triclinic C16H4F10N4 [P-1, no. 2], 4 GPa by r2SCAN+D3(BJ) → electron effective mass 2.17 m_e